Simulation summary

When a surface Mo atom (bonded to 10 Mo, and to C of the adsorbate; level with the adsorbate-free surface's top heavy atom; one of 2 alike) beside the adsorbed product of the step Et* → CH2=CH2* + H* (earlier: Et is adsorbed alone) on adsorbate-free Mo(110) (coverage 0.89 per nm²) is calculated with PBEsol ΔSCF on r2SCAN+rVV10 geometries (remark: the product may have lower forms), the core-level Mo 3d5/2 binding energy (from the Fermi level, calibrated to one measured line) is 227.78 eV and the core-level Mo 3d5/2 binding-energy shift (relative to the substrate's own line) is -0.12 eV.